First-principles data

SiH2(NEt2)2 adsorbed on bare Cu(111), coverage 0.67 × 10¹⁴ cm⁻², molecular state by r2SCAN+rVV10 → shortest bond from adsorbate Si to surface Cu 2.34 Å, shortest bond from adsorbate N to surface Cu 2.24 Å, shortest bond from adsorbate H to surface Cu 1.64 Å, largest change in Si-H bond length on adsorption 0.142 Å, largest change in Si-N bond length on adsorption 0.079 Å, largest change in C-N bond length on adsorption 0.032 Å